RbBeBr3 (R3m) | r²SCAN | density 3.28 g/cm³ | energy above competing phases 43 meV/atom | cohesive energy 3.21 eV/atom